Computed values

r2SCAN predicts that BaPdZn₂ in Cmcm, orthorhombic has a formation energy of -0.47 eV per atom.